{"formula": "CuPt3Al8", "sg": "Pm-3m, cubic", "xc": "GGA-PBEsol", "ΔH_f [eV atom⁻¹]": -0.70}
{"formula": "Ag2HSeI", "sg": "P2_1/m, monoclinic", "xc": "LDA", "remark": "doubtful: it includes the strain energy of another functional's geometry", "ΔH_f [eV atom⁻¹]": -0.15}
{"formula": "Tl3VSe4", "sg": "I-43m", "xc": "LDA", "ΔH_f [eV atom⁻¹]": -0.47}
{"formula": "MgPt6Ag", "sg": "Fm-3m, cubic", "xc": "r²SCAN", "ΔH_f [eV atom⁻¹]": -0.30}
{"formula": "TiNiGe", "sg": "P-62m, hexagonal", "xc": "r²SCAN", "ΔH_f [eV atom⁻¹]": -0.67}
{"formula": "Ir2PtNiAl2", "sg": "P4mm, tetragonal", "xc": "BEEF-vdW", "ΔH_f [eV atom⁻¹]": -0.57}
{"formula": "In5As4Sb", "sg": "I-4m2", "xc": "r²SCAN+D3(BJ)-ATM", "ΔH_f [eV atom⁻¹]": -0.33}
{"formula": "chalcopyrite ZnGeAs2", "xc": "WC", "ΔH_f [eV atom⁻¹]": -0.08, "experiment": "formation enthalpy = -73.2 kJ/mol"}
{"formula": "V2Ru", "sg": "P-3m1, trigonal", "xc": "r²SCAN-L", "ΔH_f [eV atom⁻¹]": -0.33}
{"formula": "PdPb2", "sg": "I4/mcm", "xc": "HSE", "ΔH_f [eV atom⁻¹]": -0.31}
{"formula": "KCaBiI6", "sg": "P312, trigonal", "xc": "r²SCAN+SOC", "ΔH_f [eV atom⁻¹]": -1.34}
{"formula": "In2Ga3P2As3", "sg": "R3m, rhombohedral", "xc": "PET-OMAD-S (machine-learned potential)", "ΔH_f [eV atom⁻¹]": -0.25}
{"formula": "Sr2Pt2GaGe", "sg": "P4mm, tetragonal", "xc": "SevenNet-l3i5 (machine-learned potential)", "remark": "doubtful: it relaxed to a cell whose proportions differ from the given one's by over 8%", "ΔH_f [eV atom⁻¹]": -0.77}
{"formula": "Rh2CuGa", "sg": "Fm-3m, cubic", "xc": "r²SCAN-L", "ΔH_f [eV atom⁻¹]": -0.37}
{"formula": "BaMg3Te4", "sg": "P4/mmm", "xc": "rev-vdW-DF2", "ΔH_f [eV atom⁻¹]": -0.86}
{"formula": "SiGe3", "sg": "I-42d, tetragonal", "xc": "GGA-PBEsol", "ΔH_f [eV atom⁻¹]": 0.01}